Calculated properties

We ran PBEsol (partly with r2SCAN force constants) + T-matrix and Boltzmann transport on Mn(Mg) in rock-salt magnesia (defect conc. 1E20/cm3, q = +2, 3 unpaired e⁻, excl. free-carrier scattering) (remark: the same calculation in r2SCAN missed its lab check on dopants that give free carriers; the defect's scattering is probably a little low; leaves out scattering by the defect's spin or reorientation) and found that its κ_L (300 K, boundary MFP 20 nm) is 17.1 W/(m K), its κ_L (300 K, boundary MFP 100 nm) is 26.8 W/(m K) and its κ_L (300 K, boundary MFP 1000 nm) is 36.0 W/(m K).
When BCl3 on clean β-Si3N4(0001) (associative (non-dissociative) adsorption at 0.67 nm⁻²) is calculated with rev-vdW-DF2//r2SCAN+rVV10 (remark: not checked against measurements; the surface is metastable, as it has a lower form; at best metastable, as a reacted form is lower in r2SCAN+rVV10), the binding energy to the surface (negative if bound) is -1.62 eV.